Within HSE06-D3//r²SCAN+rVV10, ZrCl4 on β-Si3N4(0001) with 6.0 Si-H and 6.0 NH per nm² (intact molecule, surface coverage 0.67 nm^-2) (remark: not checked against measurements) is found to have a binding energy to the surface (negative if bound) of -0.90 eV.
an Al vacancy near the interface of Si3N4 deposited on the polar faces of Al0.25Ga0.75N (interface 2: N-polar Al0.25Ga0.75N(000-1) against Si3N4, site 3.9 Å into Al0.25Ga0.75N with 4 N neighbours) was studied in HSE06 hybrid DFT (remark: one site in one model; a nearby site is lower; a lower state of another sort isn't counted; the defect moves or rebonds away from this site; not converged with the cell's size; this method missed its lab check), where its effective Hubbard correlation energy U of the defect at charge -2 equals 0.24 eV.